First-principles data

Cs2HfCl4Br2 (C2/m) was studied in vdW-DF3-opt1 (remark: doubtful), where its reciprocal of the direction-averaged inverse hole effective mass equals 2.295 mₑ.